[DFT-r2SCAN] low-density non-crystalline InGaZnO₄ (mass density 4.75 g/cm³), Zn atom (bonded to 4 O; 3.88 Å from the defect) at an O vacancy holding two H (charge 0; as two H on metals; the missing O was bonded to 1 Ga and 2 Zn; nearest metals Ga at 1.8 Å, Zn at 2.0 Å, Zn at 2.8 Å, In at 2.9 Å and Ga at 3.7 Å) (remark: such values missed their lab check; a learned potential made the glass): nuclear quadrupole coupling constant C_Q of ⁶⁷Zn = -18.7 MHz, EFG asymmetry parameter η = 0.18
[r2SCAN-D4//ωB97X-D3(BJ)] gas-phase EI fragmentation pathway Ga(GeH₃)Cl₂ + e⁻ → [GaCl₂]⁺ + GeH₃ + 2e⁻ (remark: not checked against measurements): Eth (thermochemical, 0 K) = 10.98 eV
[B2GP-PLYP-D3(BJ)//ωB97X-D3(BJ)] gas-phase dissociative ionization e⁻ + BMe3(OH2) → BMe3⁺ + H2O + 2 e⁻ (remark: not checked against measurements): Eth (thermochemical, 0 K) = 9.81 eV
[r2SCAN+rVV10] amorphous HfO₂ with 6.7 OH groups/nm², C atom (in CH3; bonded to 3 H, and to O of the surface) of reacted CH2 (turned into CH3 (with H from the slab, on O)), 0.84 nm⁻² coverage (remark: one small patch, and a learned potential made the glass; other products may be lower): length of the C–H bond = 1.09 Å, length of the C-O bond to the substrate = 1.43 Å, z coordinate relative to the highest non-hydrogen atom of the slab without adsorbate = -0.6 Å
[LAK on r2SCAN geometries] amorphous In-Zn oxide (In:Zn = 1:2), Zn atom (bonded to 4 O; 3.58 Å from the defect) at interstitial H (charge -1; as H on metal; nearest metals Zn at 1.6 Å, In at 2.0 Å, Zn at 2.3 Å, Zn at 2.8 Å and In at 3.3 Å) (remark: such values missed their lab check; a learned potential made the glass; usually not the lowest form at this charge): nuclear quadrupole coupling constant C_Q of ⁶⁷Zn = 24.0 MHz
[DFT-r2SCAN] amorphous In-Ga oxide (In:Ga = 1:2), In atom (neighbours O at 2.06, 2.07, 2.09, 2.33 and 2.40 Å; nearest metal Ga at 3.06 Å; 2.02 Å from the defect) at an O vacancy (charge +1; the missing O was bonded to 1 In and 2 Ga; nearest metals Ga at 1.8 Å, Ga at 1.9 Å, In at 2.0 Å, Ga at 3.0 Å and Ga at 3.3 Å) (remark: a learned potential made the glass; this form is never the stable one in HSE06): atomic s spin population ρs in the PAW sphere = 0.026 electrons, atomic p spin population (PAW sphere) = 0.015 electrons, atomic d spin population ρd within the PAW radius = 0.006 electrons
[HSE06 on r2SCAN+rVV10 geometries] single-layer SnSe₂ stacked on polar single-layer In₂S₃ with the α-In₂Se₃ structure, SnSe₂ (1×1) on the four-coordinate face of the polar monolayer (1×1), the latter strained to match and polarized toward the interface (remark: not checked against measurements): Ev(SnSe₂) − Ev(polar layer) = -0.567 eV, Ev of SnSe₂ (vacuum level below the polar layer set to zero) = -8.244 eV, SnSe₂ conduction band edge position versus the vacuum level outside the polar layer's bottom surface = -6.753 eV
[transition-state theory on optB88-vdW//r2SCAN+rVV10] bare W(110), reaction C4H7O* + H2O → butanal + OH* at a full inhibitor layer of butanal (bound by butanal → C4H7O* + ½ H2; 4.0 per nm²), 1.48 nm² cell, gas at 10 Pa (remark: r2SCAN+rVV10 missed its lab check on layers' densities and losses; other bonds change too): Arrhenius desorption energy E_des of the gaseous product, T = 250 °C = 1.20 eV, log10[k_des(product) (s⁻¹)] at 250 °C = 7.7
[PBE0-D3(BJ)] the gas-phase reaction Ta(iBu)Cl4 → TaHCl4 + Me2C=CH2 (remark: not checked against measurements; the saddle lies below the separated products): ΔH^‡(298 K), single step = 84.6 kJ/mol, ΔS‡ (298 K, 1 bar), one step = -18 J/(mol K)
[rev-vdW-DF2] Ru(0001) with adsorbed SiH₄ and no other surface species or termination layer, coverage 0.99 per nm², reacted: split into SiH (on Ru) and 3 × H (on Ru), 3 Si-H bonds opened: shortest adsorbate–surface Si–Ru distance = 2.36 Å
[ωB97M-V//ωB97X-D3(BJ)] gas-phase unimolecular decomposition of the Si(CF₃)Cl₂ cation to the SiCl₂ cation and neutral CF₃ (remark: not checked against measurements): dissociation energy at 0 K = 3.11 eV
[HSE06 (partly with r2SCAN force constants) + T-matrix and Boltzmann transport] β-SiC, Nb on the C site (NbC), 1×10²⁰ cm⁻³ defects in the +3 charge state, Nb displaced on relaxation into an interstitial–vacancy-like pair, without phonon–carrier scattering (remark: the same calculation in r2SCAN missed its lab check on dopants that give free carriers; the defect's scattering is probably a little low): avg. phonon-defect relaxation rate 1/τ_def (f = 2 THz) = 1.3 ns⁻¹, avg. phonon-defect relaxation rate 1/τ_def (f = 3 THz) = 9.9 ns⁻¹, avg. phonon-defect relaxation rate 1/τ_def (f = 4 THz) = 85 ns⁻¹, avg. phonon-defect relaxation rate 1/τ_def (f = 6 THz) = 430 ns⁻¹, avg. phonon-defect relaxation rate 1/τ_def (f = 8 THz) = 240 ns⁻¹, avg. phonon-defect relaxation rate 1/τ_def (f = 12 THz) = 210 ns⁻¹